Calculated properties

According to PET-OMAD-S (machine-learned potential), Sc₃YIn₂N₆ (space group C2/m) (remark: without LO-TO splitting) has a highest phonon wavenumber at q = 0 (without LO–TO splitting) of 604 cm-1.
At the PET-OMat-S (machine-learned potential) level, WMo₆ (space group Fmmm) (remark: without LO-TO splitting) shows a highest phonon wavenumber at q = 0 (without LO–TO splitting) of 247 cm-1.
At the PBEsol level, Sr₂BiTaO₆ (space group R-3) (remark: without LO-TO splitting) shows a highest phonon wavenumber at q = 0 (without LO–TO splitting) of 756 cm-1.
According to r2SCAN+D3(BJ), TlGaPAs (space group Pmm2) (remark: without LO-TO splitting) has a highest phonon wavenumber at q = 0 (without LO–TO splitting) of 327 cm-1.
At the PET-OMAD-S (machine-learned potential) level, CdBeSSe (space group P3m1) (remark: without LO-TO splitting) shows a highest phonon wavenumber at q = 0 (without LO–TO splitting) of 600 cm-1.
According to PET-OMat-S (machine-learned potential), Mo₂SiGe₃ (space group Amm2) (remark: without LO-TO splitting) has a highest phonon wavenumber at q = 0 (without LO–TO splitting) of 313 cm-1.
At the r2SCAN level, a freestanding sheet of H₂FeO₂ (-1% biaxial strain in its plane) (remark: without LO-TO splitting) shows a highest phonon wavenumber at q = 0 (without LO–TO splitting) of 3835 cm-1.
At the PBEsol level, SnGe₂S₃ (space group P-3m1) (remark: without LO-TO splitting) shows a highest phonon wavenumber at q = 0 (without LO–TO splitting) of 248 cm-1.